Within DFT-r2SCAN, a Zn atom (bonded to 3 O at 1.83 to 2.06 Å) in amorphous InGaZnO4 of low density (4.75 g/cm³) (defect-free, quenched sample 6) (remark: such values missed their lab check; a learned potential made the glass; the sign means little, as η is near 1) is found to have a C_Q (e²qQ/h) of ⁶⁷Zn of -42.7 MHz and a quadrupolar asymmetry of 0.95.